First-principles data

Within r²SCAN, double perovskite La$_{2}$MgSnO$_{6}$ is found to have a mean Bader basin volume (La) of 17.9 Å³, a mean Bader basin volume (Mg) of 4.5 Å³, a mean Bader basin volume (Sn) of 9.5 Å³ and a mean Bader basin volume (O) of 13.3 Å³.
Within r2SCAN+rVV10, the Li-La-Bi compound LiLaBi (#194) is found to have an interband ε2 (3 eV) of 11 and an interband ε2 (5 eV) of 13.
the Fe-Co compound FeCo$_{3}$ (#11) was studied in r²SCAN, where its site moments (Fe) equals 2.92 μB.
Within r²SCAN, the Pt-In compound PtIn (#194) is found to have a mean Bader charge (Pt) of -0.89 e and a mean Bader charge (In) of 0.89 e.